{"compound": "Pt3Au2", "space_group": "P-3m1", "system": "+1% biaxial strain in the (11-20) plane", "method": "EAM (force field)", "minimum optical phonon frequency ω_min at the Γ point (imaginary modes negative) [1/cm]": 37.00}
{"compound": "La2InTe", "space_group": "Cmcm", "method": "PET-MAD-S 1.6 (machine-learned potential)", "minimum optical phonon frequency ω_min at the Γ point (imaginary modes negative) [1/cm]": 37.19}
{"compound": "VRu2Si", "space_group": "P4/mmm", "method": "LDA", "minimum optical phonon frequency ω_min at the Γ point (imaginary modes negative) [1/cm]": 150.0}
{"compound": "In2Ga3N5", "space_group": "Imm2", "method": "r2SCAN", "minimum optical phonon frequency ω_min at the Γ point (imaginary modes negative) [1/cm]": 92.83, "orientation-averaged phonon thermal conductivity at 300 K [W/(m·K)]": 56.82, "isotropic average of the lattice thermal conductivity tensor at 300 K in the absence of isotopic disorder [W/(m·K)]": 61.23}
{"compound": "Ca4Al6O13", "space_group": "I-43m", "method": "PBEsol", "minimum optical phonon frequency ω_min at the Γ point (imaginary modes negative) [1/cm]": 69.89}
{"compound": "W3Zn2CdGe6", "space_group": "Fmmm", "method": "r2SCAN", "minimum optical phonon frequency ω_min at the Γ point (imaginary modes negative) [1/cm]": -115.0}
{"compound": "Ni3Ag", "space_group": "Pm-3m", "system": "on the lattice of Ni3In", "method": "rVV10", "minimum optical phonon frequency ω_min at the Γ point (imaginary modes negative) [1/cm]": 114.4}
{"compound": "hexagonal Mn3Ge", "method": "r2SCAN", "minimum optical phonon frequency ω_min at the Γ point (imaginary modes negative) [1/cm]": 115.2}
{"compound": "Zr2VMo2", "space_group": "R-3m", "method": "PBEsol", "minimum optical phonon frequency ω_min at the Γ point (imaginary modes negative) [1/cm]": 150.2}
{"compound": "Rb3K3Hg3Te2Se", "space_group": "Imm2", "system": "at 1 GPa", "method": "r2SCAN", "minimum optical phonon frequency ω_min at the Γ point (imaginary modes negative) [1/cm]": 15.58, "relative permittivity εr (electronic contribution, averaged over directions)": 5.860, "long-wavelength refractive index n∞ averaged over polarisation directions": 2.421}
{"compound": "Ag6As2O6SeS", "space_group": "R3", "method": "PBEsol", "minimum optical phonon frequency ω_min at the Γ point (imaginary modes negative) [1/cm]": 16.82}
{"compound": "Ba2LuPO6", "space_group": "Fm-3m", "method": "BEEF-vdW", "minimum optical phonon frequency ω_min at the Γ point (imaginary modes negative) [1/cm]": 135.3}